Formula & Case & Theory & Remark & Result \\
\hline
W on the Si site at the (114)[1$\bar{1}$0] symmetric tilt grain boundary in C11b MoSi$_{2}$ & on the Si site under the strongest compression, 1 solute/0.81 nm² & r²SCAN & not checked against measurements & impurity segregation energy with respect to a substitutional lattice site in bulk MoSi$_{2}$ (negative if bound) -1.28 eV \\
Co substituting for Si at the coincidence interface of tetragonal MoSi$_{2}$(110) with β-Si$_{3}$N$_{4}$(0001) & substitutional at the most loosely packed Si site, 0.53 nm² per solute, 3:1 supercell matching, rotation 29.9°, in-plane strain in Si$_{3}$N$_{4}$ of 3.1% and 2.8% & r²SCAN & not checked against measurements; an idealized interface, with no sites tried inside the Si3N4 & impurity segregation energy with respect to a substitutional lattice site in bulk MoSi$_{2}$ (negative if bound) -0.52 eV \\
Cl substituting for Mo at the coincidence interface of tetragonal MoSi$_{2}$(110) with N-terminated WC-type TaN(0001) & one impurity atom per 0.71 nm², near-coincidence match of 4:9 surface cells, in-plane rotation 0.1°, misfit accommodated by straining TaN 2.8% and 2.5% & r²SCAN & not checked against measurements; an idealized interface, with no sites tried inside the TaN & solute binding energy at the most stable site relative to a substitutional site in bulk MoSi$_{2}$, negative if bound -4.67 eV \\
B in place of Si at the coincidence heterointerface of tetragonal MoSi$_{2}$(110) and TiN(001) & solute replacing Si, d = 1.4 Å from the interface plane, solute density 1/1.06 nm⁻², coincidence cell 6:12, twist 1.7°, ε(TiN) = 2.7%, -3.8% & r²SCAN & not checked against measurements; an idealized interface, with no sites tried inside the TiN & impurity segregation energy with respect to a substitutional lattice site in bulk MoSi$_{2}$ (negative if bound) -0.91 eV \\